DFT results

Ba2Al3 in Immm
functional: DFT (r2SCAN)
mean Bader charge on barium atoms: 1.00 e
mean Bader charge on aluminum atoms: -0.67 e

tetragonal CrPd2Pt intermetallic in I-4m2
functional: DFT (r2SCAN)
mean Bader charge on chromium atoms: 1.10 e
mean Bader charge on palladium atoms: -0.23 e
mean Bader charge on platinum atoms: -0.63 e

tetragonal holmium iridium silicide HoIr2Si2 in I4/mmm
functional: DFT (r2SCAN)
mean Bader charge on holmium atoms: 1.72 e
mean Bader charge on iridium atoms: -1.64 e
mean Bader charge on silicon atoms: 0.79 e

La4SbPSe2 in P2/m
functional: r2SCAN+rVV10
mean Bader charge on lanthanum atoms: 1.60 e
mean Bader charge on antimony atoms: -1.66 e
mean Bader charge on phosphorus atoms: -1.86 e
mean Bader charge on selenium atoms: -1.45 e

monoclinic sodium thallium beryllium fluoride NaTlBe2F6 in C2/c
functional: DFT (r2SCAN)
mean Bader charge on sodium atoms: 0.91 e
mean Bader charge on thallium atoms: 0.90 e
mean Bader charge on beryllium atoms: 1.79 e
mean Bader charge on fluorine atoms: -0.90 e

tetragonal Y5Rh4Pd intermetallic in P4/mmm
functional: DFT (r2SCAN)
mean Bader charge on yttrium atoms: 1.62 e
mean Bader charge on rhodium atoms: -1.65 e
mean Bader charge on palladium atoms: -1.50 e

orthorhombic YRhPdAu intermetallic in Pmmm
functional: DFT (r2SCAN)
mean Bader charge on yttrium atoms: 1.73 e
mean Bader charge on rhodium atoms: -0.56 e
mean Bader charge on palladium atoms: -0.48 e
mean Bader charge on gold atoms: -0.69 e

Y8BTe3Se3 in R-3m
functional: r2SCAN+rVV10
mean Bader charge on yttrium atoms: 1.58 e
mean Bader charge on boron atoms: -2.62 e
mean Bader charge on tellurium atoms: -1.57 e
mean Bader charge on selenium atoms: -1.77 e

trigonal rubidium lead neptunium oxide Rb3PbNp2O9 in P-3m1
functional: r2SCAN+U
mean Bader charge on rubidium atoms: 0.85 e
mean Bader charge on lead atoms: 1.82 e
mean Bader charge on neptunium atoms: 2.80 e
mean Bader charge on oxygen atoms: -1.11 e

La3Pt4Ge4 in Immm
functional: DFT (r2SCAN)
mean Bader charge on lanthanum atoms: 1.65 e
mean Bader charge on platinum atoms: -1.12 e
mean Bader charge on germanium atoms: -0.12 e

Sn2TaNbTe4 in P-6m2
functional: r2SCAN+rVV10
mean Bader charge on tin atoms: 0.24 e
mean Bader charge on tantalum atoms: 1.20 e
mean Bader charge on niobium atoms: 1.10 e
mean Bader charge on tellurium atoms: -0.69 e

tetragonal MgPdIn5 intermetallic in P4/mmm
functional: DFT (r2SCAN)
mean Bader charge on magnesium atoms: 1.49 e
mean Bader charge on palladium atoms: -0.82 e
mean Bader charge on indium atoms: -0.13 e